amorphous In2O3, O atom (bonded to 4 In; 3.39 Å from the defect) at an O vacancy holding one H (charge +1; as H on metal; the missing O was bonded to 3 In; nearest metals In at 2.1 Å, In at 2.2 Å, In at 2.3 Å, In at 3.1 Å and In at 3.2 Å) by DFT (r2SCAN) (remark: such values missed their lab check; a learned potential made the glass) → C_Q(¹⁷O) 1.70 MHz, η_Q 0.35
amorphous In-Ga-Zn oxide (In:Ga:Zn = 1:2:1), O atom (bonded to 2 Ga and 1 Zn; 2.76 Å from the defect) at an O vacancy holding one H (charge -1; as H on metal; the missing O was bonded to 1 In, 1 Ga and 1 Zn; nearest metals In at 1.6 Å, Zn at 1.9 Å, Ga at 2.1 Å, Ga at 3.1 Å and Ga at 3.3 Å) by HSE06 on r2SCAN geometries (remark: such values missed their lab check; a learned potential made the glass; it may ionize in a larger cell; metals trap two of the electrons, and in HSE06 such forms are almost never as stable as charge +1; includes a lasting rearrangement of the glass) → C_Q(¹⁷O) 4.91 MHz
amorphous InGaO_x (In/Ga = 1/2), O atom (bonded to 1 In and 3 Ga at 1.86 to 2.34 Å), quenched, defect-free, sample ID 6 by HSE06 on r2SCAN geometries (remark: such values missed their lab check; a learned potential made the glass; the sign means little, as η is near 1) → C_Q(¹⁷O) -3.49 MHz
a-InGaZnO (In:Ga:Zn = 4:1:1), O atom (of a hydroxyl; neighbours Zn at 2.12 Å (which has 5 O), In at 2.18 Å (5 O), In at 2.34 Å (6 O); H at 0.987 Å; 0.99 Å from the defect) at interstitial H (charge +1; as a hydroxyl; nearest metals In at 2.5 Å, Zn at 2.5 Å, In at 2.6 Å, In at 2.8 Å and In at 3.0 Å) by DFT (r2SCAN) (remark: such values missed their lab check; a learned potential made the glass) → C_Q(¹⁷O) -4.41 MHz, η_Q 0.60
a-InGaZnO (In:Ga:Zn = 2:1:3), O atom (bonded to 2 In and 2 Zn; to 3 In and 1 Zn without the defect; 2.03 Å from the defect) at an O vacancy (charge +2; the missing O was bonded to 1 In and 3 Zn; nearest metals Zn at 1.9 Å, Zn at 2.1 Å, In at 2.5 Å, Zn at 2.6 Å and Zn at 3.1 Å) by HSE06 on r2SCAN geometries (remark: such values missed their lab check; a learned potential made the glass; the sign means little, as η is near 1) → C_Q(¹⁷O) 2.15 MHz
amorphous InGaO_x (In/Ga = 1/5), O atom (bonded to 3 Ga; 3.27 Å from the defect) at interstitial H (charge +1; as a hydroxyl; nearest metals Ga at 2.5 Å, In at 2.6 Å, Ga at 2.6 Å, Ga at 2.7 Å and In at 2.8 Å) by LAK on r2SCAN geometries (remark: such values missed their lab check; a learned potential made the glass) → C_Q(¹⁷O) 4.79 MHz
amorphous InGaO_x (In/Ga = 2/1), O atom (neighbours Ga at 1.84 Å (which has 3 O), In at 2.09 Å (5 O), In at 2.13 Å (6 O); 3.39 Å from the defect) at an O vacancy holding one H (charge -1; as H on metal; the missing O was bonded to 2 In and 2 Ga; nearest metals In at 1.9 Å, Ga at 1.9 Å, Ga at 2.1 Å, In at 2.6 Å and Ga at 3.5 Å) by DFT (r2SCAN) (remark: such values missed their lab check; a learned potential made the glass; metals trap two of the electrons, and in HSE06 such forms are almost never as stable as charge +1) → C_Q(¹⁷O) 4.37 MHz, η_Q 0.07
amorphous InZnO_x (In/Zn = 1/5), O atom (bonded to 1 In and 3 Zn; 3.71 Å from the defect) at an O vacancy holding one H (charge -1; as H on metal; the missing O was bonded to 1 In and 3 Zn; nearest metals Zn at 1.7 Å, Zn at 1.9 Å, In at 2.1 Å, Zn at 2.6 Å and Zn at 2.9 Å) by LAK on r2SCAN geometries (remark: such values missed their lab check; a learned potential made the glass; it may ionize in a larger cell; metals trap two of the electrons, and in HSE06 such forms are almost never as stable as charge +1; the sign means little, as η is near 1) → C_Q(¹⁷O) -2.33 MHz
a-InGaZnO (In:Ga:Zn = 5:1:6), O atom (bonded to 4 Zn; 2.62 Å from the defect) at interstitial H (charge -1; as H on metal; nearest metals Zn at 1.7 Å, In at 1.9 Å, Zn at 2.2 Å, Zn at 3.3 Å and Zn at 3.3 Å) by LAK on r2SCAN geometries (remark: such values missed their lab check; a learned potential made the glass; usually not the lowest form at this charge) → C_Q(¹⁷O) 1.01 MHz
amorphous In-Ga-Zn oxide (In:Ga:Zn = 1:4:1), O atom (bonded to 3 Ga at 1.86 to 1.88 Å), defect-free, quenched sample 3 by HSE06 on r2SCAN geometries (remark: such values missed their lab check; a learned potential made the glass) → C_Q(¹⁷O) 5.33 MHz
amorphous InZnO_x (In/Zn = 1/3), O atom (bonded to 1 In and 3 Zn; to 2 In and 2 Zn without the defect; 3.20 Å from the defect) at an O vacancy holding one H (charge +1; as H on metal; the missing O was bonded to 1 In and 3 Zn; nearest metals Zn at 2.0 Å, Zn at 2.1 Å, In at 2.4 Å, Zn at 2.8 Å and Zn at 3.4 Å) by LAK on r2SCAN geometries (remark: such values missed their lab check; a learned potential made the glass) → C_Q(¹⁷O) -1.53 MHz
amorphous In-Zn oxide (In:Zn = 5:1), O atom (of a hydroxyl; neighbours In at 2.12 Å (which has 5 O), In at 2.21 Å (6 O); H at 0.993 Å; 0.99 Å from the defect) at interstitial H (charge +1; as a hydroxyl; nearest metals In at 2.6 Å, In at 2.7 Å, In at 2.8 Å, In at 2.9 Å and In at 3.1 Å) by LAK on r2SCAN geometries (remark: such values missed their lab check; a learned potential made the glass; the sign means little, as η is near 1) → C_Q(¹⁷O) -5.20 MHz, η_Q 0.99
amorphous Ga-Zn oxide (Ga:Zn = 1:1), O atom (bonded to 1 Ga and 3 Zn; 2.28 Å from the defect) at interstitial H (charge -1; as H on metal; nearest metals Ga at 1.5 Å, Zn at 2.1 Å, Ga at 2.7 Å, Zn at 2.9 Å and Ga at 3.1 Å) by DFT (r2SCAN) (remark: such values missed their lab check; a learned potential made the glass; usually not the lowest form at this charge; includes a lasting rearrangement of the glass; the sign means little, as η is near 1) → C_Q(¹⁷O) 2.25 MHz, η_Q 0.90
amorphous InZnO_x (In/Zn = 1/1), O atom (bonded to 1 In and 2 Zn at 1.87 to 2.04 Å), quenched, defect-free, sample ID 7 by HSE06 on r2SCAN geometries (remark: such values missed their lab check; a learned potential made the glass) → C_Q(¹⁷O) 3.71 MHz
amorphous In-Ga-Zn oxide (In:Ga:Zn = 1:1:2), O atom (bonded to 1 Ga and 3 Zn; 3.42 Å from the defect) at an O vacancy (charge +2; the missing O was bonded to 4 Zn; nearest metals Zn at 2.2 Å, Zn at 2.5 Å, Zn at 2.6 Å, Ga at 3.3 Å and Ga at 3.6 Å) by LAK on r2SCAN geometries (remark: such values missed their lab check; a learned potential made the glass) → C_Q(¹⁷O) 2.42 MHz
a-InGaZnO (In:Ga:Zn = 2:3:1), O atom (bonded to 2 In and 2 Zn; 2.46 Å from the defect) at interstitial H (charge -1; as H on metal; nearest metals Zn at 1.7 Å, Ga at 2.0 Å, In at 2.2 Å, In at 2.3 Å and Zn at 2.9 Å) by LAK on r2SCAN geometries (remark: such values missed their lab check; a learned potential made the glass; usually not the lowest form at this charge) → C_Q(¹⁷O) 1.56 MHz